DFT results

formula; symmetry; system; measured; functional; remark; result
Ga₂AlBi₃; #186; -; -; DFT-PBE; -; "density 6.562 g cm⁻³; mean nearest-neighbour distance 2.787 Å; unit-cell parameter a 4.551 Å; lattice parameter c 22.39 Å; ⟨d⟩ from the Bi site to its 4 NNs 2.791 Å"
TiCo₂Hg; #225; -; -; DFT-PBEsol; -; calculated band gap 0.0 eV
B3 HfN; -; +1.2% isotropic strain within the (001) plane; unstrained HfN (Fm-3m): band gap = 0 eV (a metal, no gap); DFT-PBE; -; calculated band gap 0.0 eV
Zr₂Sn₃S₅Se₅; #156; keeping the Ti₂Sn₃S₅Se₅ lattice; -; DFT (LDA); -; calculated smallest direct gap 0.659 eV
HfNbC2; P-6m2; -; -; PET-OMat-S (machine-learned potential); -; frequency of the lowest Γ-point optical mode (negative values denote imaginary frequencies) 99.09 cm-1
BaCuRuAs₂; #119; -; -; DFT-PBE; -; average DOS within approximately ±0.4 eV of the Fermi level 0.771 states/eV per atom
Ni3Al4; C2/m; +1% uniaxial strain along [001]; -; DFT-PBE; -; "average DOS within approximately ±0.2 eV of the Fermi level 0.502 states/eV per atom; strain energy per atom 0.151 meV atom⁻¹; uniaxial normal stress (compression negative) 0.447 GPa"
CuAu-ordered Ga₂AsSb; -; +2.4% isotropic strain within the (001) plane; unstrained GaAs0.5Sb0.5 (alloy, F-43m): band gap = 0.81 eV; PBE0; doubtful: the run may have ended in a false, metastable or unconverged electronic or spin state; calculated band gap 0.3 eV